Simulation summary

Task: estimate the harmonic transition-state theory on RPBE//rev-vdW-DF2 result for the loss of one O atom from adsorbed MoO₂Br₂ to the Mo(110) surface, leaving MoOBr₂* and O*, at a CO precoverage of 10.7 per nm² (surface cell area 1.12 nm²) (remark: it may split as it lands; the saddle has no imaginary mode on a rigid slab; may be too fast, as any rise to the separated fragments isn't counted; further bonds break past the saddle; the reactant is unbound in this method, so this means little).
Answer: log10(k_f/s⁻¹) at 200 °C 5.2, log10(k_f/s⁻¹) at 300 °C 6.4 and log10(k_f/s⁻¹) at 400 °C 7.2

Task: estimate the harmonic transition-state theory on RPBE//rev-vdW-DF2 result for the surface reaction CHCHCHCHCCH_ads → CHCHCHCH_ads + CHC_ads at the Hf/N-terminated (100) surface of HfN (remark: a much lower path may exist).
Answer: log10(k_f/s⁻¹) at 200 °C 0.8, log10(k_f/s⁻¹) at 300 °C 3.0, log10(k_f/s⁻¹) at 400 °C 4.5 and log10 of the reverse rate coefficient in s⁻¹ per surface site at 300 °C, for unit coverages of the reacting species 7.2

Task: estimate the harmonic transition-state theory on r2SCAN+rVV10//rev-vdW-DF2 result for the reaction Rh(EtCp)(cod)* → Rh(cod)* + (EtCp)* on Rh(111) precovered with 5.7 NH per nm² (1.57 nm² cell, cod: 1,5-cyclooctadiene) (remark: the same calculation in rev-vdW-DF2 missed its lab check on clean surfaces' barriers; the saddle is mainly another motion than the bond's breaking; the slab's lower magnetic state isn't used; may be too fast, as any rise to the separated fragments isn't counted).
Answer: log10(k_f/s⁻¹) at 200 °C 3.0, log10(k_f/s⁻¹) at 300 °C 4.8 and log10(k_f/s⁻¹) at 400 °C 6.1

Task: estimate the harmonic transition-state theory on optB88-vdW//rev-vdW-DF2 result for CH₃CCHC* dissociating to CH₂CCHC* + H* on Al/Cu-terminated θ-CuAl₂(101) (remark: the same calculation in rev-vdW-DF2 missed its lab check on barriers).
Answer: log10(k_f/s⁻¹) at 200 °C -2.0, log10(k_f/s⁻¹) at 300 °C 0.6, log10(k_f/s⁻¹) at 400 °C 2.4 and log10 of the reverse rate coefficient in s⁻¹ per surface site at 300 °C, for unit coverages of the reacting species 6.1

Q: What does harmonic transition-state theory on optB88-vdW//rev-vdW-DF2 give for CHCHCHC* + O* → CCHCHC* + OH* on Ir(100) (remark: the same calculation in rev-vdW-DF2 missed its lab check on barriers)?
A: The log10 of the site-normalized forward rate constant in s⁻¹ at unit coverages, 200 °C is 5.7, the log10 of the site-normalized forward rate constant in s⁻¹ at unit coverages, 300 °C is 6.9, the log10 of the site-normalized forward rate constant in s⁻¹ at unit coverages, 400 °C is 7.8 and the log10 of the reverse rate coefficient in s⁻¹ per surface site at 300 °C, for unit coverages of the reacting species is 5.1.

Task: estimate the harmonic transition-state theory on rev-vdW-DF2 result for the reaction AlI3* → AlI2* + I* on Al/Ni-terminated NiAl(110) precovered with 3.2 PF3 per nm² (0.94 nm² cell) (remark: this method missed its lab check on clean surfaces' barriers; it may split as it lands; the saddle has no imaginary mode on a rigid slab; the layer rearranges into a higher form than its reference, and a lower one may exist; an earlier saddle may be higher; may be too fast, as any rise to the separated fragments isn't counted).
Answer: log10(k_f/s⁻¹) at 200 °C 11.7, log10(k_f/s⁻¹) at 300 °C 11.8 and log10(k_f/s⁻¹) at 400 °C 11.8

Task: estimate the harmonic transition-state theory on optB88-vdW//rev-vdW-DF2 result for HBr* dissociation to Br* + H* on Si-terminated tetragonal MoSi₂(112) at a preadsorbed Br density of 6.5 nm⁻² (surface cell area 1.24 nm²) (remark: the same calculation in rev-vdW-DF2 missed its lab check on clean surfaces' barriers; the surface itself rearranges; the layer has a lower arrangement that the search missed).
Answer: log10(k_f/s⁻¹) at 200 °C 7.9, log10(k_f/s⁻¹) at 300 °C 8.6 and log10(k_f/s⁻¹) at 400 °C 9.1

Q: What does harmonic transition-state theory on optB88-vdW//rev-vdW-DF2 give for the reaction SiH2OCH3* → SiHOCH3* + H* on Si-terminated HfSi(210) (axes b < c < a) (remark: the same calculation in rev-vdW-DF2 missed its lab check on barriers)?
A: The log10(k_f/s⁻¹) at 200 °C is 10.8, the log10(k_f/s⁻¹) at 300 °C is 11.2, the log10(k_f/s⁻¹) at 400 °C is 11.6 and the log10 of the reverse rate coefficient in s⁻¹ per surface site at 300 °C, for unit coverages of the reacting species is 11.4.